Calculated properties

YCuP$_{2}$ (#129) | DFT (r2SCAN) | formation energy: -0.99 eV/atom